| Compound | Case | Functional | Remark | Segregation energy from a substitutional site in bulk NiSi2 (negative if bound) (most stable site) [eV] |
|---|---|---|---|---|
| Cl substituting for Ni at the Σ3 (111)[1-10] symmetric tilt grain boundary in fluorite NiSi2 | one solute atom per 0.88 nm² | GGA-PBEsol | not checked against measurements; the solute relaxes over 1 Å off that site | -2.74 |